Simulation summary

| formula | symmetry | system | method | remark | result |
|---|---|---|---|---|---|
| AlAu2Pd2(001) | I4/mmm | thickness t = 9.0 Å | r²SCAN+SOC | - | work function Φ 5.01 eV |
| Ca6SbP5 | P31m | - | r2SCAN meta-GGA | - | strong optical absorption onset E_onset at 10 μm⁻¹ 2.069 eV; reflectivity R(λ = 589 nm) 36.47 %; index of refraction n for 193 nm light 1.470; absorption index k at 193 nm 1.644 |
| V2SeS3N6Cl4 | P1 | - | rev-vdW-DF2 | - | average volume per atom 18.4 Å3/atom |
| BiZnTi6 | Pm-3 | magnesium-on-bismuth substitution, sublattice concentration 1/4 | HSE03 | doubtful: the average over energy may be far from the value at the Fermi level itself, and can even change the other way | density of states within about 0.4 eV of the Fermi energy 1.103 states/eV per atom |